First-principles data

| Compound | Symmetry | System | Functional | Remark | Result |
|---|---|---|---|---|---|
| a-In–Ga–Zn–O with cation ratio In:Ga:Zn = 1:2:1 | - | In atom (bonded to 6 O; 2.58 Å from the defect) at interstitial H (charge +1; as a hydroxyl; nearest metals Zn at 2.4 Å, Ga at 2.4 Å, In at 2.6 Å, In at 2.6 Å and In at 2.7 Å) | LAK on r²SCAN geometries | such values missed their lab check, which had only other elements; a learned potential made the glass | ¹¹⁵In quadrupolar coupling constant C_Q 188 MHz |
| reaction SiCH3* → CH3* + Si* on Si-terminated TaSi2(10-12) precovered with 11.8 Si per nm² | - | A = 1.53 nm² | harmonic transition-state theory on rev-vdW-DF2 | this method missed its lab check on clean surfaces' barriers; the surface itself rearranges; the barrier may be too high, as the path starts above the reactants' lowest state | log10(k1/s⁻¹), forward step, T = 200 °C -5.9; log10(k1/s⁻¹), forward step, T = 300 °C -2.6; log10(k1/s⁻¹), forward step, T = 400 °C -0.3; log10(k_rev/s⁻¹) at 300 °C, per site at unit coverages -6.0 |
| amorphous Ga-Zn oxide (Ga:Zn = 1:1) | - | Ga atom (bonded to 5 O; 3.26 Å from the defect) at an O vacancy holding one H (charge -1; as H on metal; the missing O was bonded to 1 Ga and 3 Zn; nearest metals Zn at 1.7 Å, Zn at 1.9 Å, Ga at 2.2 Å, Zn at 2.6 Å and Ga at 3.2 Å) | LAK on r²SCAN geometries | such values missed their lab check; a learned potential made the glass; metals trap two of the electrons | ⁷¹Ga quadrupolar coupling constant C_Q -14.3 MHz |
| hexagonal TaN (tantalum mononitride) | P6̄2m, #189 | S trapped at a vacancy of N, S with 5 Ta and 2 N neighbors | r²SCAN+rVV10 on rescaled r²SCAN geometries | not checked against measurements; the small cell strains the interstitial, raising its energy | Eb of interstitial S to the vacancy (no ZPE, Eb > 0 for attraction) 4.03 eV; Eb(S–vacancy) for interstitial S (positive = bound, incl. r²SCAN ZPE) 4.03 eV |